LiTi2(PO4)3 in R-3c was studied in r2SCAN shifted to the HSE06 gap, where its long-wavelength index of refraction equals 1.82, its electronic part of the relative permittivity (ε$_{el}$) equals 3.32, its real part of the complex refractive index at 589 nm equals 1.87, its long-wavelength Δn equals 0.002, its double refraction for 589 nm light equals 0.005 and its Abbe number equals 24.

Within r2SCAN shifted to the HSE06 gap, TlCuZrSe$_3$ in Cmcm is found to have a long-wavelength index of refraction of 3.23, an electronic part of the relative permittivity (ε$_{el}$) of 10.5, a real part of the complex refractive index at 589 nm of 3.75, a long-wavelength Δn of 0.341, a double refraction for 589 nm light of 0.840 and a threshold energy for direct absorption of 1 per micrometer of 1.21 eV.

CsK$_2$WF$_6$ in P2$_1$/c was studied in r2SCAN+U shifted to the HSE06 gap, where its long-wavelength index of refraction equals 1.51, its electronic part of the relative permittivity (ε$_{el}$) equals 2.27, its real part of the complex refractive index at 589 nm equals 1.52, its long-wavelength Δn equals 0.005, its double refraction for 589 nm light equals 0.005 and its threshold energy for direct absorption of 1 per micrometer equals 5.28 eV.

Within r2SCAN shifted to the HSE06 gap + SOC, Na4OAt2 in I4/mmm is found to have a long-wavelength index of refraction of 1.94, an electronic part of the relative permittivity (ε$_{el}$) of 3.77, a real part of the complex refractive index at 589 nm of 2.03, a long-wavelength Δn of 0.002, a double refraction for 589 nm light of 0.003 and an Abbe number of 12.

Cs$_2$TlCl$_3$ in R$\bar{3}$c was studied in r2SCAN shifted to the HSE06 gap + SOC, where its long-wavelength index of refraction equals 1.75, its electronic part of the relative permittivity (ε$_{el}$) equals 3.08, its real part of the complex refractive index at 589 nm equals 1.80, its long-wavelength Δn equals 0.043, its double refraction for 589 nm light equals 0.050 and its Abbe number equals 23.

LiTlTc$_2$O$_8$ in C2/m was studied in r2SCAN shifted to the HSE06 gap, where its long-wavelength index of refraction equals 2.04, its electronic part of the relative permittivity (ε$_{el}$) equals 4.18, its real part of the complex refractive index at 589 nm equals 2.13, its long-wavelength Δn equals 0.063, its double refraction for 589 nm light equals 0.079 and its Abbe number equals 17.

Within r2SCAN shifted to the HSE06 gap, CaTiN$_2$ in Pna2$_1$ is found to have a long-wavelength index of refraction of 2.42, an electronic part of the relative permittivity (ε$_{el}$) of 5.87, a real part of the complex refractive index at 589 nm of 2.57, a long-wavelength Δn of 0.054, a double refraction for 589 nm light of 0.070 and an Abbe number of 13.

Within r2SCAN shifted to the HSE06 gap, silver tetrafluoroaurate in I4/mcm is found to have a long-wavelength index of refraction of 1.92, an electronic part of the relative permittivity (ε$_{el}$) of 3.68, a real part of the complex refractive index at 589 nm of 2.07, a long-wavelength Δn of 0.199, a double refraction for 589 nm light of 0.268 and an Abbe number of 5.7.

Within r2SCAN shifted to the HSE06 gap, Mg2ZrTiN4 in P2/m is found to have a long-wavelength index of refraction of 2.87, an electronic part of the relative permittivity (ε$_{el}$) of 8.21, a real part of the complex refractive index at 589 nm of 3.21, a long-wavelength Δn of 0.318, a double refraction for 589 nm light of 0.453 and a threshold energy for direct absorption of 1 per micrometer of 2.63 eV.

Na$_2$CdPuS$_4$ in P2/m was studied in r2SCAN shifted to the HSE06 gap, where its long-wavelength index of refraction equals 2.44, its electronic part of the relative permittivity (ε$_{el}$) equals 5.95, its real part of the complex refractive index at 589 nm equals 2.55, its long-wavelength Δn equals 0.285, its double refraction for 589 nm light equals 0.350 and its threshold energy for direct absorption of 1 per micrometer equals 1.74 eV.

Ba2PrInSe5 in Cmc21 was studied in r2SCAN+rVV10 shifted to the HSE06 gap, where its long-wavelength index of refraction equals 2.50, its electronic part of the relative permittivity (ε$_{el}$) equals 6.23, its real part of the complex refractive index at 589 nm equals 2.77, its long-wavelength Δn equals 0.073, its double refraction for 589 nm light equals 0.167 and its threshold energy for direct absorption of 1 per micrometer equals 2.06 eV.

Within r2SCAN+rVV10 shifted to the HSE06 gap, NaCa2Cl5 in Cmcm is found to have a long-wavelength index of refraction of 1.59, an electronic part of the relative permittivity (ε$_{el}$) of 2.53, a real part of the complex refractive index at 589 nm of 1.61, a long-wavelength Δn of 0.014, a double refraction for 589 nm light of 0.015 and an Abbe number of 45.

Within r2SCAN+rVV10 shifted to the HSE06 gap, Cs2AgPmI6 in P-3m1 is found to have a long-wavelength index of refraction of 2.02, an electronic part of the relative permittivity (ε$_{el}$) of 4.10, a real part of the complex refractive index at 589 nm of 2.11, a long-wavelength Δn of 0.009, a double refraction for 589 nm light of 0.021 and an Abbe number of 15.

Within r2SCAN+rVV10 shifted to the HSE06 gap, C$_6$H$_{12}$N$_4$OS in P$\bar{1}$ is found to have a long-wavelength index of refraction of 1.85, an electronic part of the relative permittivity (ε$_{el}$) of 3.43, a real part of the complex refractive index at 589 nm of 1.95, a long-wavelength Δn of 0.628, a double refraction for 589 nm light of 0.797 and a threshold energy for direct absorption of 1 per micrometer of 3.72 eV.

Within r2SCAN shifted to the HSE06 gap, Hf$_2$ON$_2$ in P1 is found to have a long-wavelength index of refraction of 2.65, an electronic part of the relative permittivity (ε$_{el}$) of 7.04, a real part of the complex refractive index at 589 nm of 2.85, a long-wavelength Δn of 0.192, a double refraction for 589 nm light of 0.362 and a threshold energy for direct absorption of 1 per micrometer of 2.36 eV.

CdNp$_4$O$_{12}$ in P$\bar{1}$ was studied in r2SCAN shifted to the HSE06 gap, where its long-wavelength index of refraction equals 2.08, its electronic part of the relative permittivity (ε$_{el}$) equals 4.31, its real part of the complex refractive index at 589 nm equals 2.16, its long-wavelength Δn equals 0.111, its double refraction for 589 nm light equals 0.135 and its Abbe number equals 13.